Task: estimate the r2SCAN result for Ca incorporated on the Hf sublattice in ordered Hf$_{0.5}$Zr$_{0.5}$O$_2$ (P$\bar{1}$, no. 2) (alloy with ordered site occupancies) (remark: this charge state isn't settled).
Answer: Bader charge on Ca for defect charge state q = +1 1.56 e